DFT results

We ran DFT (r2SCAN) on trigonal Au2Mg3 [P-3m1, #164] and found that its DOS(E_F) (with SOC) is 0.43 per eV per atom.
We ran DFT (r2SCAN) on orthorhombic AgCa6Si2 [Immm, #71] and found that its volume per atom is 29.4 Å^3/atom.
When monoclinic AlLaTe3 [C2/m, #12] is calculated with r2SCAN+rVV10, the elastic stiffness constant C44 is 26.5 GPa, the elastic stiffness constant C55 is 32.3 GPa, the elastic stiffness constant C66 is 16.0 GPa, the elastic stiffness constant C15 is 12.6 GPa, the elastic stiffness constant C25 is 2.6 GPa and the elastic stiffness constant C35 is 10.9 GPa.
When orthorhombic In3Mg2Sr2 [Cmcm, #63] is calculated with DFT (r2SCAN), the elastic stiffness constant C44 is 21.8 GPa, the elastic stiffness constant C55 is 31.8 GPa and the elastic stiffness constant C66 is 18.9 GPa.
When Na3Cr2SbTe6 [C2/m] is calculated with hybrid DFT (HSE06), the theoretical E_gap is 0.60 eV.
When TlPaS3 [R-3] is calculated with r2SCAN+SOC, the valence-band spin splitting is 0.00 meV, the spin-splitting coefficient α_VB is 0.00 eV Å, the CB spin splitting is 0.00 meV and the conduction-band spin-splitting coefficient α is 0.00 eV Å.
When tetragonal Mg2PtZn [I-4m2, #119] is calculated with DFT (r2SCAN), the ε″ (interband, 0.5 eV) is 19, the ε″ (interband, 0.75 eV) is 16, the ε″ (interband, 1 eV) is 20, the ε″ (interband, 1.25 eV) is 16, the ε″ (interband, 1.5 eV) is 21 and the ε″ (interband, 2 eV) is 24.
When orthorhombic AgLaSe2SrTe [Cmcm, #63] is calculated with r2SCAN+rVV10, the formation energy relative to the convex hull is 76 meV atom⁻¹, the cohesive energy (E_coh) is 4.55 eV/atom, the mass per unit volume is 5.75 g/cm^3 and the ΔE_f with SOC is -1.672 eV/atom.
We ran HSE06+SOC on 87R-carborundum and found that its smallest eigenvalue of the electron effective-mass tensor is 0.35 m0, its m_e* (heaviest direction) is 5.8 m0, its electron density-of-states effective mass is 1.2 m0, its effective density of states in the conduction band at 300 K is 3.3e+19 cm⁻³, its m_h* is 1.6 m0 and its m_h* in the lightest direction is 1.3 m0. As measured, SiC (6H, P63mc) has a hole mass of 1 m_e (single overall value). As measured, SiC (α, wurtzite, P63mc) has an electron mass of 0.6 m_e.
When orthorhombic FePt5 [Cmmm, #65] is calculated with DFT (r2SCAN), the volume per atom is 14.9 Å^3/atom.
When monoclinic Ga6MgSn2 [C2/m, #12] is calculated with DFT (r2SCAN), the number of electrons in occupied 4s states per Ga atom is 1.2, the DOS-weighted average of E − E_F over occupied Ga 4s states is -5.68 eV, the number of electrons in occupied 4p states per Ga atom is 2.0, the DOS-weighted average of E − E_F over occupied Ga 4p states is -4.01 eV, the number of electrons in occupied 5s states per Sn atom is 1.5 and the DOS-weighted average of E − E_F over occupied Sn 5s states is -6.72 eV.
When orthorhombic EuGeMn2N [Cmcm, #63] is calculated with DFT (r2SCAN), the μ_Eu is 6.54 μB and the μ_N is -0.09 μB.
When SrBi2O3(TeO3) [R3] is calculated with DFT (r2SCAN), the rate of change of the band gap with pressure is -191 meV/GPa, the theoretical volumetric deformation potential of the energy gap is 3.73 eV, the theoretical change in the smallest direct energy gap per unit volumetric strain is 3.06 eV and the bulk modulus of elasticity is 19.6 GPa.
When NiAs-type cobalt monoantimonide is calculated with DFT (r2SCAN), the magnitude of the Co spin magnetic moment with spin-orbit coupling is 0.72 μB.
When trigonal CaF6MgV [P-31c, #163] is calculated with r2SCAN+U, the volume per atom is 13.0 Å^3/atom.
When tetragonal ordered Sr2.5Ca0.5Zn2 [P4/mmm, #123] is calculated with DFT (r2SCAN), the theoretical E_gap is 0.00 eV.